Computed values

Crystal, Space group, Method, Volume [Å³ per atom]
orthorhombic CsCuS, Cmcm, PBEsol, 32